DFT results

crystal & system & theory & remark & result \\
\hline
SiGe:Cd (F-43m, N_Cd = 3.7×10²⁰ cm⁻³, 1.56% of Si sites) & ordered alloy, periodic dopants in charge state q = 0, undoped lattice parameters from r2SCAN, w/o SOC & TASK on r2SCAN geometries & not checked against measurements; its carriers are neither clearly free nor bound & L-valley offset from the conduction band edge in the undoped material 0.541 eV; doping-induced shift of the L valley relative to the conduction band edge -0.009 eV \\
GaP:Si (F-43m, N_Si = 3.9×10²⁰ cm⁻³, 1.56% of Ga sites) & periodic neutral impurities, r2SCAN lattice of the undoped host, spin-orbit coupling neglected & TASK on r2SCAN geometries & not checked against measurements & L-valley offset from the conduction band edge in the undoped material 0.232 eV; doping-induced shift of the L valley relative to the conduction band edge 0.033 eV; CBM-referenced Gamma-valley energy of the dopant-free host 0.797 eV; change with doping in the energy of the zone-centre valley relative to the conduction band edge 0.085 eV \\
GaAs:Hg (F-43m, N_Hg = 6.9×10²⁰ cm⁻³, 3.12% of Ga sites) & periodic neutral impurities, r2SCAN lattice of the undoped host, spin-orbit coupling neglected & TASK on r2SCAN geometries & not checked against measurements & L-valley offset from the conduction band edge in the undoped material 0.337 eV; doping-induced shift of the L valley relative to the conduction band edge 0.020 eV \\